At the vdW-DF-C09 level, rhombohedral CuTa17N18 (space group R3m, rhombohedral) shows a near-Fermi-level density of states (DOS, window half-width ≈ 0.4 eV) of 0.200 states/eV per atom.
According to r2SCAN meta-GGA, neutral antisite aluminum on the zirconium sublattice (site 1 of 2) in monoclinic Zr3Al2Zn3N8 (space group Cm, monoclinic) (32-atom host supercell, chemical potentials taken from the elemental phases) has a formation energy of 2.0 eV.